DFT results

With r2SCAN+rVV10, we obtain for m-phase ZrO2 (P21/c) with a cerium content of 12.5% of all cations (film constrained in plane to the (001) net of the polar phase, biaxially strained by +2%, own lowest-energy orientation, alloy modeled by one Zr28Ce4O64 SQS) (remark: not checked against measurements) a computed electronic band gap (counting any defect levels) of 2.4 eV.
With HSE06 on r2SCAN+rVV10 geometries, we obtain for layered hexagonal (held flat) Ga0.75Sc0.25N with La on 16.7% of the cation sites (stress-free, one quasi-random Ga28Sc12La8N48 cell) (remark: this method missed its lab check) a computed electronic band gap (counting any defect levels) of 2.2 eV.
Calculations on an antiparallel bilayer of SnS2 in AbC AcB stacking (at -2% biaxial strain, sites lettered from the bottom, anions in capitals) with HSE06 on r2SCAN+rVV10 geometries (remark: not checked against measurements) yield a computed electronic band gap of 2.3 eV.
With DFT-PBEsol, we obtain for the nonpolar Pbcn phase of HfO2 with 6.25% of the cations replaced by Y, 3.12% by Ce and 1.56% of the O atoms removed for charge neutrality (fully relaxed, single Hf29Y2CeO63 SQS) (remark: not checked against measurements) a computed electronic band gap (counting any defect levels) of 2.1 eV.
Calculations on perovskite-type CaTiO3 ((110) film at +2% biaxial strain, space group Pna21) with DFT-PBEsol (remark: not checked against measurements) yield a computed electronic band gap of 2.6 eV.
With DFT-PBEsol, we obtain for Pb-substituted Pbca ZrO2 (antipolar orthorhombic), Pb/(all cations) = 3.12%, compensating O vacancy site fraction = 1.56% (fully relaxed, single Zr31PbO63 SQS) (remark: not checked against measurements) a computed electronic band gap (counting any defect levels) of 3.0 eV.
Calculations on Ge/Ti co-substituted ZrO2 (monoclinic, P21/c) with cation fractions of 3.12% and 3.12%, respectively (fully relaxed, single Zr30GeTiO64 SQS) with DFT-HSE06 (remark: not checked against measurements) yield a computed electronic band gap (counting any defect levels) of 4.9 eV.
Calculations on monoclinic (P21/c) HfO2 (clamped to the polar phase's (011) plane at -1% biaxial strain, in its own lowest orientation) with r2SCAN+rVV10 (remark: not checked against measurements) yield a computed electronic band gap of 4.8 eV.
Calculations on polar Pca2₁ ZrO2 containing Ba on 6.25% of cation sites together with compensating O-site vacancies on 3.12% of O sites (stress-free, single Zr30Ba2O62 special quasirandom structure, lowest-barrier path found without constraints for polarization reversal in 32 formula units) with HSE06 on r2SCAN+rVV10 geometries yield a computed electronic band gap (at the transition state) of 5.3 eV.
Calculations on a bilayer of H-WSTe (S-W-Te from the bottom) on MoSe2 in AbA BcB stacking (site letters run upward, cations lowercase and anions uppercase, layers constrained to equal in-plane lattice constants) with HSE06 on r2SCAN+rVV10 geometries (remark: not checked against measurements) yield a computed electronic band gap of 1.1 eV.
Calculations on Zn-Mo codoped zincblende AlN with 12.5% and 4.17% of the cations replaced, respectively (fully relaxed, single Al40Zn6Mo2N48 SQS) with HSE06 on r2SCAN+rVV10 geometries (remark: this method missed its lab check) yield a computed electronic band gap (counting any defect levels) of 1.3 eV.
Calculations on polar orthorhombic (Pca21) Hf0.5Zr0.5O2 with Gd on 12.5% of the cation sites, Si on 6.25% of the cation sites and compensating vacancies on 3.12% of the O sites (stress-free, one quasi-random Hf13Zr13Gd4Si2O62 cell) with HSE06 on r2SCAN+rVV10 geometries (remark: not checked against measurements; a more distorted form of the stress-free polar phase is lower; 4f levels left out) yield a computed electronic band gap (counting any defect levels) of 5.5 eV.
Calculations on Sn-doped rutile TiO2 (1 Sn replacing Ti in 8 formula units) (film of Cm symmetry, (110) orientation, epitaxially clamped to SnO2) with DD-PBE0 on r2SCAN+rVV10 geometries (remark: not checked against measurements) yield a computed electronic band gap of 3.4 eV.
Calculations on Si-doped wurtzite Al0.67Sc0.33N with Si on 12.5% of cation sites and charge-compensating vacancies on 4.17% of cation sites (fully relaxed, single Al24Sc16Si6N48 SQS) with HSE06 on r2SCAN+rVV10 geometries (remark: this method missed its lab check) yield a computed electronic band gap (counting any defect levels) of 3.5 eV.
With DFT-HSE06, we obtain for t-HfO2 (space group P42/nmc) co-doped with 12.5% La and 6.25% Ti on cation sites plus 3.12% compensating V_O per O site (fully relaxed, single Hf26La4Ti2O62 SQS) (remark: not checked against measurements; the tetragonal cell is distorted, and is tetragonal only on average) a computed electronic band gap (counting any defect levels) of 4.9 eV.
With DFT-HSE06, we obtain for tetragonal (P42/nmc) ZrO2 co-doped with 12.5 at.% Al and 6.25 at.% Mo (cation basis) (fully relaxed, single Zr26Al4Mo2O64 SQS) (remark: not checked against measurements; the tetragonal cell is distorted, and is tetragonal only on average) a computed electronic band gap (counting any defect levels) of 3.8 eV.